DFT results

## SiO2 on Si(111), Si dangling bond (backed by three Si, a centre of the Pb family) near the interface, 1.1 Å into the Si from interface 1
TASK results
remark: one site in one model; shallow levels aren't counted
stable charge with the Fermi level at the VBM of Si: 0.00 e
stable charge with the Fermi level at the CBM of Si: -1 e